Computed values

* rock-salt ZnO (space group Fm-3m), -1% uniaxial strain along [001]: PBEsol lowest optical phonon at the zone centre (negative if imaginary) 220.8 cm⁻¹